Computed values

* L12 ScAl$_{3}$, Ti$_{Sc}$: RPBE (remark: not checked against measurements) relaxation volume -7.0 Å³, slope of the formation energy with tensile biaxial strain in the (001) plane 56 meV/%, slope of the formation energy with tensile strain under uniaxial stress along [100] 23 meV/%
* AlN, Hf$_{Al}$, minimum-energy configuration at every charge state: DD-r²SCAN (remark: not checked against measurements) relaxation volume (charge +1, Fermi level at the valence band top) 7.9 Å³, relaxation volume (charge +1, Fermi level at the conduction band bottom) 14.9 Å³, slope of the formation energy with tensile biaxial strain in the (001) plane (charge +1, Fermi level at the valence band top) -116 meV/%, slope of the formation energy with tensile strain under uniaxial stress along [100] (charge +1, Fermi level at the valence band top) -41 meV/%
* Rh, complex of a single vacancy and vanadium on a lattice site, lowest-energy state along the hop path: RPBE (remark: a rival form or path lies close; the same calculation in PBEsol missed its lab check) relaxation volume -5.8 Å³
* Si, Co$_{i}$, lowest-energy state along the hop path: DD-r²SCAN (remark: a rival form or path lies close; the same calculation in r2SCAN missed its lab check) relaxation volume (charge 0) -0.4 Å³
* corundum (Al$_{2}$O$_{3}$), F$_{O}$–C$_{Al}$ pair, minimum-energy configuration at every charge state: DD-r²SCAN (remark: not checked against measurements) relaxation volume (charge +1, Fermi level at the valence band top) -0.2 Å³, relaxation volume (charge +1, Fermi level at the conduction band bottom) 7.8 Å³
* Au [Fm$\bar{3}$m, cubic], Hf substituting for Au at an intrinsic stacking fault (ISF) on (111): r²SCAN (VASP) relaxation volume (far from the fault) 2.3 Å³
* AlIr [Pm$\bar{3}$m, cubic], V$_{Al}$: r²SCAN relaxation volume (108-site supercell) -7.4 Å³
* HfO$_{2}$ [Pca2$_{1}$, orthorhombic], V$_{O}$–N$_{O}$ pair, minimum-energy configuration at every charge state: HSE (remark: not checked against measurements) relaxation volume (charge -1, Fermi level at the valence band top) 0.5 Å³, relaxation volume (charge -1, Fermi level at the conduction band bottom) -0.9 Å³, slope of the formation energy with tensile biaxial strain in the (001) plane (charge -1, Fermi level at the valence band top) -34 meV/%, slope of the formation energy with tensile strain under uniaxial stress along [100] (charge -1, Fermi level at the valence band top) 14 meV/%